single N_ad on clean NiSi(010) (standard Pnma setting, b shorter than a and c) by RPBE (remark: not checked against measurements; the thin slab distorts; the surface is metastable, as it has a lower form) → adatom adsorption energy, E_ads = E(slab+atom) − E(slab) − E(atom) -5.403 eV
single W adatom on the Cu(100) surface whose outermost layer is one-quarter Cr by GGA-PBEsol (remark: the same calculation in r2SCAN+rVV10 missed its lab check on metal adatoms; the adatom is metastable, as it's lower once it enters or rearranges the surface; functionals disagree on its spin; the added element's arrangement is assumed) → adatom adsorption energy, E_ads = E(slab+atom) − E(slab) − E(atom) -5.756 eV
a single Ag adatom on W(110) under 1.5% of biaxial tension by RPBE (remark: the same calculation in r2SCAN+rVV10 missed its lab check on metal adatoms) → adatom adsorption energy, E_ads = E(slab+atom) − E(slab) − E(atom) -2.347 eV
a single Ni adatom on Si(111), with one F on each top Si atom by GGA-PBEsol (remark: the same calculation in r2SCAN+rVV10 missed its lab check on metal adatoms; it lies within the top layers, so is no ordinary adatom; an idealized termination) → adatom adsorption energy, E_ads = E(slab+atom) − E(slab) − E(atom) -4.990 eV
a single Ga adatom on Pt(111) by r2SCAN+rVV10 (remark: this method missed its lab check on metal adatoms; the program warned about an electronic state) → adatom adsorption energy, E_ads = E(slab+atom) − E(slab) − E(atom) -4.475 eV